| crystal | symmetry | case | theory | remark | result |
|---|---|---|---|---|---|
| amorphous gallium-zinc oxide (2:1 Ga:Zn) | - | O atom (bonded to 3 Zn; 1.88 Å from the defect) at interstitial H (charge -1; as a hydroxyl; nearest metals Zn at 2.6 Å, Zn at 2.6 Å, Zn at 2.6 Å, Zn at 2.7 Å and Zn at 2.7 Å) | DFT-r2SCAN | not checked against measurements; a learned potential made the glass; metals trap two of the electrons, and in HSE06 such forms are almost never as stable as charge +1; includes a lasting rearrangement of the glass; without the cell's charged background, about 0.2 eV higher per unit of positive charge; with the core hole its sign may differ | initial-state O 1s binding-energy shift (relative to its element's mean in the defect-free film) -0.91 eV; initial-state O 1s binding-energy shift (relative to the same atom without the defect) 0.33 eV |
| *RuF2 → *RuF + *F over Ru(0001) | - | - | harmonic transition-state theory on RPBE//rev-vdW-DF2 | - | log10 of the forward rate constant in s⁻¹ (200 °C) 11.5; log10 of the forward rate constant in s⁻¹ (300 °C) 11.8; log10 of the forward rate constant in s⁻¹ (400 °C) 12.0; log10 of the backward rate constant in s⁻¹ (300 °C, per site at unit coverages) 8.1 |
| gas-phase dissociative electron attachment e⁻ + TaCl(OMe) → TaCl + OCH3⁻ | - | - | CCSD(T)//ωB97X-D3(BJ) | not checked against measurements; a ground state's spin is unsure | thermochemical threshold energy at 0 K 3.91 eV |
| a-SiO2 terminated by OH at an areal density of 4.1 nm⁻² | - | band of the antisymmetric Si-O stretch of O bonded to two Si (the lower in wavenumber of 2 such; one mode per cell) at the reacting site after the step O-H* + O-SiCl3* → (O)2SiCl2* + HCl (earlier: SiCl4 binds at O-H and loses Cl as HCl), 1.5 nm² cell | DFT-PBEsol | not checked against measurements; one small patch, and a learned potential made the glass; the product may have lower forms; rough, from few k-points | infrared intensity (per cell, summed over both in-plane directions) 190 km/mol |
| *CHCH2CHC → *CCH2CHC + *H over Rh(211) | - | - | r2SCAN+rVV10//rev-vdW-DF2 | not checked against measurements; the slab's lower magnetic state isn't used | reaction energy (each species adsorbed separately) -0.60 eV |
| monoclinic HfO2 | P21/c | H_i-Si_Hf associate, charge -1, atom: O with 3 Hf at 2.06 to 2.11 Å, 2.0 Å from the defect | PBEsol ΔSCF on r2SCAN geometries | such values missed their lab check | core-level O 1s binding-energy shift (relative to the same site in the perfect crystal) -0.90 eV; core-level O 1s binding-energy shift (relative to the mean over O's sites in the perfect crystal) -0.66 eV |
| ZrO2 | P42/nmc | tetragonal structure, in shear on (010) along [100], other stresses relaxed | DFT-r2SCAN | this method missed its lab check; in r2SCAN an instability sets in before the peak | ideal shear strength (first peak of the true stress) 24.2 GPa; ratio of the ideal strength to the shear modulus 0.141 |
| TiN (100), bare | - | MoOCl4 adsorbed on a full inhibitor layer of butanethiol (bound by BuSH → C4H9S* + ½ H2; 5.6 per nm²), 1.78 nm² cell | transition-state theory on r2SCAN+rVV10 | not checked against measurements; its electronic state is in doubt; the adsorbed precursor is ionized, so this holds only at about one per cell; the reference layer relaxed to a lower form; with estimated vibrations | Arrhenius activation energy of molecular desorption (400 °C) 1.05 eV; log10 of the prefactor of molecular desorption in s⁻¹ (400 °C) 16.6; log10 of the rate constant of molecular desorption in s⁻¹ (250 °C) 6.5; log10 of the rate constant of molecular desorption in s⁻¹ (400 °C) 8.8; log10 of the rate constant of molecular desorption in s⁻¹ (550 °C) 10.2 |